Computed values

[r2SCAN with HSE06 band edges] amorphous HfO2/largely disordered HfTl interface, interfacial oxygen 2 nm⁻² (remark: a learned potential made the glass; doubtful): Schottky barrier height for holes = 4.321 eV